{"formula": "orthorhombic K2PdSb2(100) surface", "sg": "No. 63", "xc": "r2SCAN meta-GGA", "E_surf [J/m²]": 0.32}
{"formula": "orthorhombic RaPb2TeSe2", "sg": "No. 63", "xc": "r2SCAN meta-GGA", "ε_elec from r2SCAN": 10.56}
{"formula": "monoclinic Rb2ZnBeFeTe4", "sg": "No. 15", "xc": "r2SCAN+rVV10", "incompressibility [GPa]": 25}
{"formula": "monoclinic HfTi2O6(110) surface", "sg": "No. 12", "case": "on: cation", "xc": "r2SCAN meta-GGA", "adsorption energy of H2O at a cation site [eV]": -1.32, "adsorption energy of NH3 at a cation site [eV]": -1.51, "ΔΔE_ads(H2O − NH3) at a metal/metalloid ion site [eV]": 0.19}
{"formula": "Sr12Al14O32Te", "sg": "I-4", "xc": "r2SCAN meta-GGA", "cell volume per atom [Å^3/atom]": 16.0}
{"formula": "La7Hf", "sg": "Fm-3m", "xc": "DFT-LDA", "incompressibility [GPa]": 37}
{"formula": "triclinic Co2Sn13(010) surface", "sg": "No. 2", "case": "spin-unpolarized", "xc": "r2SCAN meta-GGA", "E_surf [J/m²]": 0.55}
{"formula": "Mg8InTe6Se3", "sg": "P1", "xc": "HSEsol", "calculated band gap Eg [eV]": 1.31}
{"formula": "monoclinic CaMgAl4O8", "sg": "No. 11", "xc": "HSE06 hybrid DFT", "static relative permittivity": 13.8}
{"formula": "tetragonal AgZn2GaTe4", "sg": "No. 121", "xc": "r2SCAN+rVV10", "D_calc [g/cm3]": 5.84, "decomposition energy (negative if stable) [meV per atom]": 5, "atomisation energy per atom [eV atom⁻¹]": 2.86}
{"formula": "tetragonal ZnAlReO3N", "sg": "No. 115", "xc": "r2SCAN meta-GGA", "magnetic moment [μB per atom]": 0.00}
{"formula": "triclinic Be3Al4O9", "sg": "No. 2", "xc": "r2SCAN meta-GGA", "D_calc [g/cm3]": 3.54, "decomposition energy (negative if stable) [meV per atom]": 149, "atomisation energy per atom [eV atom⁻¹]": 6.26}